Calculated properties

[r²SCAN+rVV10] bare amorphous Al2O3, Zn atom (bonded to 2 C, and to O and Al of the surface) of intact adsorbed ZnEt2, coverage 0.90 per nm² (remark: one small patch, and a learned potential made the glass; at best metastable, as a reacted form is lower; a bond of the surface opens): shortest Zn–C bond length = 1.98 Å, longest Zn-C bond distance = 2.16 Å, zinc–oxygen bond distance to the surface = 2.07 Å, zinc–aluminum bond distance to the surface = 2.74 Å, perpendicular height above the outermost heavy atom of the adsorbate-free substrate = 0.9 Å
[r²SCAN+rVV10] 0.25 ML O(hcp)/Ru(0001)-(2×2), Zn atom (bonded to 2 C, and to Ru of the surface) of intact adsorbed ZnEt2, adsorbed at an areal density of 0.57/nm² (remark: at best metastable, as a reacted form is lower): shortest Zn–C bond length = 1.95 Å, longest Zn-C bond distance = 1.97 Å, zinc–ruthenium bond distance to the surface = 2.95 Å, perpendicular height above the outermost heavy atom of the adsorbate-free substrate = 1.8 Å